Computed values

| crystal | symmetry | system | method | remark | result | experimental value |
|---|---|---|---|---|---|---|
| Zr2VRu3Si3 | Amm2 | +1.5% uniaxial strain along [001] | GGA-PBEsol | - | computed band gap 0.00 eV | - |
| GeSc4Te7 | P-3m1 | +1.6% biaxial strain in the (0001) plane | rev-vdW-DF2 | - | lattice constant a 4.194 Å; lattice constant c 23.49 Å; density 5.317 g/cm³; mean distance to the nearest neighbour 2.902 Å; shortest distance from Te to its first shell of neighbours 2.848 Å; longest distance from Te to its first shell of neighbours 3.070 Å | - |
| LaNiAl2 | Cmmm | - | LAK | doubtful: it includes the strain energy of another functional's geometry | formation energy -0.51 eV/atom | - |
| Ta2O5 | I4/mmm | - | GGA-PBEsol | - | lattice constant a 5.229 Å; lattice constant c 9.548 Å; density 5.621 g/cm³; mean distance to the nearest neighbour 1.901 Å | Ta2O5 (phase not stated): density 7.8 g/cm³ |